Computed values

Compound; Case; Functional; Remark; Average bond length in cation layer 13 from the positive polar surface [Å]; Average bond length in cation layer 14 from the positive polar surface [Å]; Average bond length in cation layer 15 from the positive polar surface [Å]; Average bond length in cation layer 16 from the positive polar surface [Å]
polar o-phase (Pca21) ZrO2 (101) film with 16 layers of metal ions and vacuum on both sides; bare slab, polar direction along c, face labels follow the polarization of the bulk-truncated structure; r2SCAN+rVV10; "not checked against measurements; the film left that phase as it relaxed, and what it became depends on the search"; 2.141; 2.143; 2.105; 2.081